Computed values

[rev-vdW-DF2] Cs2PdPt2Se4 in Fmmm, (110) face, 11.4 Å film: calculated band gap = 0.00 eV
[PBE] Ni2GeSi in Pmn21: formation energy = -0.40 eV/atom